Simulation summary

compound  symmetry  case  theory  remark  total Fermi surface area, summed over both spins [Å⁻²]  ⟨v_F⟩ [×10⁵ m/s]  electronic density of states at the Fermi energy, N(E_F) [states/(eV atom)]
antifluorite diiridium phosphide  -  -  TASK  not checked against measurements; the lattice has imaginary phonons at 295 K in one or more functionals  33.4  12.5  0.238
CuNi2Ti  Pmmn, no. 59  with b the longer of the a and b axes  PBEsol  not checked against measurements  26.3  4.06  0.535
fcc copper  -  -  LAK  not checked against measurements  46.4  11.6  0.283
Ni3Sn  P63/mmc  -  HSE06  not checked against measurements; this method has a lower state, which isn't used  25.0  6.20  0.358
bcc calcium  -  -  r2SCAN  not checked against measurements; the lattice has imaginary phonons at 295 K in one or more functionals  27.9  5.27  1.54
Ni3Li5N3  P-62m, no. 189  -  RPBE  not checked against measurements  25.3  5.66  0.333
AuCu3-type lanthanum tristannide  -  -  LAK  not checked against measurements; the lattice has imaginary phonons at 295 K in one or more functionals  32.5  10.5  0.604
Ru2YSi2  I4/mmm, no. 139  -  r2SCAN + spin-orbit coupling  not checked against measurements  22.8  5.95  0.416
ZnCdPt2  P4/mmm, no. 123  -  LAK  not checked against measurements  26.5  12.4  0.227
L12 Ir3Zr  -  -  RPBE  not checked against measurements  37.1  5.98  0.755
AlTi2N  P63/mmc, no. 194  -  LAK  not checked against measurements  22.5  4.55  0.437
full-Heusler Ga2IrLi  -  -  PBEsol  not checked against measurements  37.9  9.08  0.381
AlScAu2  Fm-3m, no. 225  -  r2SCAN + spin-orbit coupling  not checked against measurements; the lattice has imaginary phonons at 295 K in one or more functionals  28.3  8.07  0.451
hcp Pb  P63/mmc  -  LAK  not checked against measurements; the lattice has imaginary phonons at 295 K in one or more functionals  35.3  13.5  0.530
body-centered cubic lithium  -  -  RPBE  not checked against measurements  31.6  8.75  0.474
CaPt5  P6/mmm  -  RPBE  not checked against measurements  25.8  5.65  0.586
L1₁-ordered CuPt  -  -  LAK  not checked against measurements  36.9  8.87  0.362
B20 rhodium silicide  P213, no. 198  -  RPBE  not checked against measurements  4.22  3.02  0.148
In3Pd2  P-3m1, no. 164  -  r2SCAN  not checked against measurements  20.6  10.2  0.267
AlB2-type scandium diboride  -  -  r2SCAN  not checked against measurements  28.9  6.71  0.282
Ni2SrGe  P63/mmc, no. 194  -  r2SCAN + spin-orbit coupling  not checked against measurements  28.0  6.23  0.554
MoNi3  Pmmn  with the a axis shorter than b  RPBE  not checked against measurements  28.8  2.90  0.889
ReTi  Pm-3m, no. 221  -  r2SCAN  not checked against measurements  48.8  7.74  0.715
Cu2Al3  P-3m1  -  r2SCAN  not checked against measurements  22.0  10.9  0.191